| formula | symmetry | functional | result |
|---|---|---|---|
| Ga₄SnTe₇ | Pmn2₁, orthorhombic | r²SCAN+rVV10 | minimum gallium–tellurium bond distance d_min 2.56 Å; minimum tin–tellurium bond distance d_min 2.95 Å |
| Ca₂In₃Sn₃ | Pmmm, orthorhombic | DFT-r2SCAN | closest In–In contact distance 3.26 Å; minimum calcium–tin bond distance d_min 3.27 Å; minimum indium–tin bond distance d_min 3.30 Å |
| LaMg₂Zn₄ | I4/mmm, tetragonal | DFT-r2SCAN | closest Zn–Zn contact distance 2.60 Å; closest Mg–Mg contact distance 2.79 Å; minimum lanthanum–zinc bond distance d_min 3.09 Å |
| CuAu-ordered Ga₀.₅Al₀.₅As | P4̄m2, tetragonal | DFT-r2SCAN | minimum aluminum–arsenic bond distance d_min 2.45 Å; minimum gallium–arsenic bond distance d_min 2.46 Å |